DFT results

4H-silicon carbide, H–vacancy defect pair (H(i)–v(C)), lowest-energy configuration for each charge state by HSE06 hybrid DFT (remark: it may have changed its form; not checked against measurements) -> transition level above the valence band top at -2% biaxial strain in the (001) plane (+1/0) 2.048 eV, transition level above the valence band top at +2% biaxial strain in the (001) plane (+1/0) 2.015 eV
corundum (aluminum oxide), native O interstitial (O(i)), lowest-energy configuration for each charge state by HSE06 hybrid DFT (remark: the supercell may bias an open shell's anisotropy; it may have changed its form; not checked against measurements) -> transition level above the valence band top at -2% biaxial strain in the (001) plane (+1/0) 0.983 eV